Simulation summary

cubic strontium lanthanum oxide SrLa2O4 [#227] | r²SCAN+rVV10 | average volume per atom: 19.4 A^3/atom
cubic Ti6PdIn intermetallic [#200] | HSE | computed bandgap: 0.00 eV
WN2 [P-6m2] | r²SCAN (remark: without LO-TO splitting) | maximum zone-center phonon frequency (no LO-TO splitting): 1083 cm⁻¹
rhombohedral NiPt3 intermetallic [#166] | HSE | density of electronic states g(E) within roughly 0.4 eV on either side of the Fermi level: 0.546 states/eV per atom | spin polarisation of the electronic states near the Fermi level: 5.05 % | largest atomic spin magnetic moment: 1.496 Bohr magnetons
CdSbP [C2] | MACE-MPA-0 (machine-learned potential) | shear modulus (VRH average): 10.76 GPa | VRH Young's modulus: 28.84 GPa | isotropic Poisson ratio (VRH): 0.340 | longitudinal wave velocity of the polycrystalline aggregate: 2.904 km s⁻¹ | S-wave velocity of the polycrystalline material: 1.431 km s⁻¹ | ΘD (elastic): 157.7 K
orthorhombic BaPdBi2 intermetallic [#63] | vdW-DF-cx | density of electronic states g(E) within roughly 0.2 eV on either side of the Fermi level: 0.356 states/eV per atom
LiZrIn6 [P4/mmm] | GGA-PBEsol | density of electronic states g(E) within roughly 0.2 eV on either side of the Fermi level: 0.395 states/eV per atom
Zn5S2SeTe2 [R3m], +1% uniaxial strain along [1-100] | r²SCAN (remark: without LO-TO splitting) | maximum zone-center phonon frequency (no LO-TO splitting): 326 cm⁻¹
Zn2Cd2SSeTe2 [Fmm2] | PBEsol+D3(BJ)+U | average volume per atom: 25.9 A^3/atom
monoclinic Sr6SbAs2Br3 [#12] | GGA-PBEsol (remark: doubtful) | relative permittivity εr (electronic contribution, averaged over directions): 6.308 | polarization-averaged long-wavelength refractive index: 2.512
tetragonal ZrTa2Ru3 intermetallic [#123] | HSE (remark: doubtful: it includes the strain energy of another functional's geometry) | formation energy from the elements: -0.61 eV per atom
monoclinic CuAlSeS [#6] | r²SCAN+D4 | electron effective mass m*: 0.69 m_e